First-principles data

## beta-gallium monoselenide (No. 194)
r2SCAN+rVV10 results
net magnetic moment μ: 0.00 μ_B/atom

## HfMn$_2$Si$_2$ (No. 57)
r2SCAN results
net magnetic moment μ: 0.00 μ_B/atom

## Lu$_2$CuAlO$_5$ (No. 187)
r2SCAN results
net magnetic moment μ: 0.00 μ_B/atom

## NdMg (No. 221)
r2SCAN results
remark: 4f moments left out
net magnetic moment μ: 0.00 μ_B/atom

## LiCrCl$_2$F (No. 47)
r2SCAN+U results
net magnetic moment μ: 0.00 μ_B/atom

## Na2Sb3F11 (C2/m)
r2SCAN+rVV10 results
net magnetic moment μ: 0.00 μ_B/atom

## Th2Ni2Sn (Cmmm)
r2SCAN results
net magnetic moment μ: 0.00 μ_B/atom

## RbSbAsF7 (P21)
r2SCAN+D3 results
net magnetic moment μ: 0.00 μ_B/atom

## α-titanium(III) bromide
r2SCAN+rVV10 results
net magnetic moment μ: 0.00 μ_B/atom

## beta-tetraphosphorus pentasulfide
r2SCAN+rVV10 results
net magnetic moment μ: 0.00 μ_B/atom

## SrAgO$_2$ (No. 123)
r2SCANh results
net magnetic moment μ: 0.00 μ_B/atom

## CsNi$_3$Sn$_5$ (No. 166)
r2SCAN results
net magnetic moment μ: 0.00 μ_B/atom